Bi3SbSe3Te3, free-standing 2D crystal | HSE06 (remark: doubtful) | ionisation energy: 5.82 eV
AgCu3O2 (R-3m), (0001) surface, 6.1 Å film | HSE06 | theoretical VBM–CBM gap: 2.20 eV
NbMo (P2/m) | PBEsol | minimum nearest-neighbour distance: 2.649 Å
PtNiAl3, slab cut parallel to the (11-20) plane, ~8 Å thick, outermost Al replaced by Ru | PBE | electronic density of states near the Fermi level (within about 0.2 eV): 0.775 states/eV per atom | spin polarization around the Fermi energy: -0.11 % | max. atomic spin moment ms: 0.159 μ_B
Hg2ZnSeTe2 (I-4m2) | LAK (remark: doubtful: it includes the strain energy of another functional's geometry) | formation enthalpy: -0.22 eV atom⁻¹
Al2S3 (Cc), neutral S vacancy (V_S) (site 1 of 3), periodic cell with 30 atoms | r2SCAN | mean outward displacement of first-shell atoms from the defect site: 0.070 Å | maximum displacement of a host atom from its unrelaxed position: 1.099 Å
Pb2Pd3As (R-3m) | PBE | electronic density of states near the Fermi level (within about 0.4 eV): 0.429 states/eV per atom
GaAl2PAs2 (P3m1), (11-20) face, 7.9 Å thin film | PBEsol | ionisation energy: 5.35 eV
HfZrTa2O8 (Pm), neutral O vacancy (next to 1 Hf, 1 Ta and 2 Zr), 24-atom cell, from the pure elements | PBEsol | defect formation enthalpy ΔHf: 5.60 eV
InGa3N4 (P63mc), neutral Ga vacancy (V_Ga), periodic cell with 32 atoms | PBE | total spin moment ms of the cell: 3 μ_B | max. atomic spin moment ms: 0.483 μ_B
GeSi3O8 (P2/m) | PBE | length of lattice vector a: 4.291 Å | unit-cell parameter b: 2.747 Å | c-axis length: 8.607 Å | cell angle beta (conventional cell): 90.29 deg
LuNbO4 (P2/c), (0 0 1) face, 10.4 Å thin film | HSE06@PBE | ionisation energy: 8.52 eV
Na3Li2ReO6 (C2) | SevenNet-0 (machine-learned potential) | formation enthalpy: -1.82 eV atom⁻¹
zinc-blende GeC (F-43m) | LDA | ω_max(Γ) of the simulation cell: 775.2 cm⁻¹ | alloy formation energy referenced to the Fd-3m phases of carbon and germanium: 388.1 meV per atom
BN, free-standing 2D crystal | LDA | length of lattice vector a: 2.491 Å | mean NN distance: 1.438 Å | separation of the outermost nuclei along the surface normal: 0.000 Å | average bond length from B to its 3 closest atoms: 1.438 Å
LiYAlSi2 (Imm2), (100) surface, 6.0 Å film | PBE | work function: 3.83 eV
Ga2AlAs2Sb (Pmn21), (1 0 0) face, 8.2 Å thin film | HSE06@PBE | theoretical VBM–CBM gap: 1.48 eV
SnSi5Ge5C (Pm) | PBEsol (remark: doubtful: it includes the strain energy of another functional's geometry) | formation enthalpy: 0.20 eV atom⁻¹
In3GaTe2Se2 (Cm), free-standing 2D crystal, 2L | PBE+D3(BJ) | mean NN distance: 2.654 Å | separation of the outermost nuclei along the surface normal: 14.14 Å | avg. interlayer spacing: 8.512 Å
Mg3Zn5O8 (Imm2), neutral Zn on the Mg site (Zn_Mg) (site 2 of 3), relative to the pure elements, supercell of 32 atoms | r2SCAN | defect formation enthalpy ΔHf: 2.55 eV
SnGe3S8 (I-42m) | PBE+D3(BJ) | B0: 31 GPa
TiSiC2 (P63mc), (11-20) face, 4.8 Å thin film | PBE | ionisation energy: 4.18 eV
BiSb3Se2Te4 (Cm), (0 1 0) face, 6.3 Å thin film | r2SCAN+D4 | CBM depth below vacuum: 4.57 eV
ZnSnBi2 (R3m), (11-20) face, 4.6 Å thin film | PBE+D3(BJ) | CBM depth below vacuum: 3.86 eV